When SiMe2Cl2 adsorbed on fluorinated α-Al2O3(0001), with 15.3 bridging F per nm² (coverage 0.73 per nm², intact) is calculated with HSE06-D3//r2SCAN+rVV10 (remark: not checked against measurements), the adsorption energy (negative if bound) is -0.44 eV. We ran ωB97M-V//r2SCAN+rVV10 on RuCp2 adsorbed on bare Cu2O(111) (undissociated, 0.81 molecules/nm²) (remark: not checked against measurements) and found that its adsorption energy (negative if bound) is -1.19 eV. When AlCl3 adsorbed on Cu(100), with half a layer of Cl in fourfold hollows (c(2×2)) (coverage 0.99 per nm², intact) is calculated with r2SCAN+rVV10 (remark: not checked against measurements; counts from the monomer, though the vapour can be largely dimers), the adsorption energy (negative if bound) is -0.70 eV. When F adatom on clean Re(0001) (areal density of adsorbates: 0.95 nm⁻²) is calculated with vdW-DF2 (remark: the same calculation in r2SCAN+rVV10 missed its lab check), the adsorption energy (negative if bound) is -4.19 eV and the adsorption energy (against half a free F2 molecule) is -3.28 eV. We ran r2SCAN+rVV10//rev-vdW-DF2 on O2 on Ru(10-15) (remark: the same calculation in rev-vdW-DF2 missed its lab check; some starts fell apart, so it may be short-lived) and found that its adsorption energy (negative if bound) is -2.80 eV and its formation energy (against H2O(g) and H2(g)) is 2.17 eV. We ran rev-vdW-DF2 on Al(NMe2)3 adsorbed on bare TiN(100) (undissociated, 0.86 molecules/nm²) (remark: the same calculation in r2SCAN+rVV10 missed its lab check; counts from the monomer, though the vapour can be largely dimers) and found that its adsorption energy (negative if bound) is -2.78 eV. When atomic O adsorbed on bare Ge(111), with adatoms and rest atoms (2×2) (areal density of adsorbates: 0.60 nm⁻²) is calculated with RPBE-D3//r2SCAN+rVV10 (remark: the same calculation in r2SCAN+rVV10 missed its lab check), the adsorption energy (negative if bound) is -5.19 eV and the adsorption energy (against half a free O2 molecule) is -2.30 eV. We ran rev-vdW-DF2 on BH3 adsorbed on Mo(110) precovered with 2.9 (CH3)3CN per nm² (1.75 nm² cell) (remark: this method missed its lab check on clean surfaces) and found that its adsorption energy (negative if bound) is -2.89 eV. When OH adsorbed on bare InP(110) (coverage 0.68 per nm², intact) is calculated with r2SCAN+rVV10 (remark: this method missed its lab check), the adsorption energy (negative if bound) is -2.24 eV. We ran ωB97M-V//r2SCAN+rVV10 on MoF6 on chlorinated rutile TiO2(110) (2.6 terminal Cl and 2.6 bridging Cl per nm²) (undissociated, 0.87 molecules/nm²) (remark: not checked against measurements; depends on the slab's thickness) and found that its adsorption energy (negative if bound) is -0.82 eV. When H2O adsorbed on α-quartz SiO2(10-10) with 7.6 vicinal silanols per nm² (undissociated, 0.76 molecules/nm²) is calculated with RPA@PBEsol//r2SCAN+rVV10 (remark: the same calculation in CCSD(T)-corrected RPA+rSE missed its lab check), the adsorption energy (negative if bound) is -0.48 eV. When atomic O adsorbed on bare monoclinic ZrO2(-111) (coverage 0.75 per nm²) is calculated with rev-vdW-DF2//r2SCAN+rVV10 (remark: not checked against measurements), the adsorption energy (negative if bound) is -3.03 eV and the adsorption energy (against half a free O2 molecule) is 0.05 eV.